Computed values

GAM run on VSnO₄ (space group I4₁md, No. 109) finished: density of states within about 0.4 eV of the Fermi level = 0.350 states/eV per atom, spin polarisation near the Fermi level = 99.98 %, largest spin moment on one atom = 1.139 μB
DFT (r2SCAN) run on YCoGa (space group P31m), Hg substituting for Ga, 1 in 9 (remark: doubtful: the cells may differ in a second way, such as a distortion that only some of them made, so their differences needn't come from the stated change) finished: density of states within about 0.4 eV of the Fermi level = 0.811 states/eV per atom
HSE12 run on Mg₂NiIn₈ (space group P4/mmm, No. 123), neutral interstitial B atom, 33-site supercell finished: density of states within about 0.4 eV of the Fermi level = 0.338 states/eV per atom
DFT (r2SCAN) run on In₂GaSb₃ (space group C2/m, No. 12), Zn atom occupying a Ga lattice site, 1 out of 4 finished: density of states within about 0.4 eV of the Fermi level = 0.343 states/eV per atom
HSE03 run on MgPt6Pd (space group Fm-3m), neutral H interstitial, 32-atom cell finished: density of states within about 0.4 eV of the Fermi level = 0.751 states/eV per atom
mBEEF run on Cr₂₃C₆ (space group Fm3̄m, No. 225) finished: density of states within about 0.4 eV of the Fermi level = 0.754 states/eV per atom
hybrid DFT (HSE06) run on WRh₃ (space group P6₃/mmc, No. 194), Pb atom occupying a W lattice site, 1 out of 6 finished: density of states within about 0.4 eV of the Fermi level = 0.530 states/eV per atom
DFT (r2SCAN) run on Hf₅IrGa₂ (space group Fmmm, No. 69), Sc atom occupying a Hf lattice site (6-fold site), 1 out of 20 finished: density of states within about 0.4 eV of the Fermi level = 0.934 states/eV per atom
r2SCAN+SOC run on Zr₈In₂C₃N₃ (space group P3̄m1, No. 164), W atom occupying a Zr lattice site (next to 6 C), 1 out of 24 finished: density of states within about 0.4 eV of the Fermi level = 0.284 states/eV per atom
DFT (PBEsol) run on Ti₃Ga₂O (space group P4₁32, No. 213) finished: density of states within about 0.4 eV of the Fermi level = 0.478 states/eV per atom
AM05 run on Ni₂AuSn₄ (space group R3̄m, No. 166), Ag atom occupying a Ni lattice site, 1 out of 8 finished: density of states within about 0.4 eV of the Fermi level = 0.392 states/eV per atom
rMS-RPBEl run on Mo₄Cr₃ (space group I4/mmm, No. 139), Sb atom occupying a Cr lattice site (8-fold site), 1 out of 15 finished: density of states within about 0.4 eV of the Fermi level = 0.729 states/eV per atom
HSE12s run on Sr₅Ag₂Zn (space group Fmmm, No. 69) finished: density of states within about 0.4 eV of the Fermi level = 0.695 states/eV per atom
hybrid DFT (HSE06) run on L12 FePd₃, Mn atom occupying a Fe lattice site, 1 out of 8 finished: density of states within about 0.4 eV of the Fermi level = 0.400 states/eV per atom, spin polarisation near the Fermi level = -31.73 %, net spin moment of the cell = 37.02 μB, largest spin moment on one atom = 4.374 μB
hybrid DFT (HSE06) run on ordered Ga₀.₇Al₀.₃ (space group P1̄, No. 2) finished: density of states within about 0.4 eV of the Fermi level = 0.334 states/eV per atom
hybrid DFT (HSE06) run on MgZrRuRh (space group P4mm, No. 99) finished: density of states within about 0.4 eV of the Fermi level = 0.332 states/eV per atom
DFT (r2SCAN) run on Ba₂CoPtO₆ (space group Fm3̄m, No. 225), Zn atom occupying a Co lattice site, 1 out of 4 (remark: not the ground state) finished: density of states within about 0.4 eV of the Fermi level = 0.436 states/eV per atom, spin polarisation near the Fermi level = -81.14 %, net spin moment of the cell = 17 μB, largest spin moment on one atom = 2.946 μB
DFT (r2SCAN) run on TaSi₂ (space group P3₁12, No. 151), Ru atom occupying a Si lattice site, 1 out of 18 finished: density of states within about 0.4 eV of the Fermi level = 0.357 states/eV per atom
DFT (PBEsol) run on La3IrNi2Sn3 (space group P31m) finished: density of states within about 0.4 eV of the Fermi level = 0.513 states/eV per atom
DFT (PBEsol) run on Hf₃NbPt₄Ge₄ (space group Pm, No. 6) finished: density of states within about 0.4 eV of the Fermi level = 0.393 states/eV per atom, energy of mixing from HfPtGe and NbPtGe in the Pnma structure = 2.472 meV/atom
DFT (r2SCAN) run on HfTa₄VC₄ (space group P2/m, No. 10), neutral Ta vacancy defect (site 1 of 2), 30-site supercell finished: density of states within about 0.4 eV of the Fermi level = 0.361 states/eV per atom
DFT (r2SCAN) run on LaNiO₃ (space group Imma, No. 74) finished: density of states within about 0.4 eV of the Fermi level = 0.112 states/eV per atom, spin polarisation near the Fermi level = 91.95 %, largest spin moment on one atom = 1.008 μB
r2SCAN+rVV10 run on 9R-BaRuO₃ finished: density of states within about 0.4 eV of the Fermi level = 0.585 states/eV per atom
hybrid DFT (HSE06) run on Sc₄AsS₃ (space group I4/mmm, No. 139) finished: density of states within about 0.4 eV of the Fermi level = 0.394 states/eV per atom